Calculated properties

HSE06 predicts that a substitutional Sb impurity at the Ge site in Ge2SiO6 in C2/c, no. 15 has a transition level above valence band (+1/0) of 3.40 eV, a transition level below conduction band (+1/0) of 2.50 eV, a transition level above valence band (0/-1) of 3.50 eV and a transition level below conduction band (0/-1) of 2.40 eV.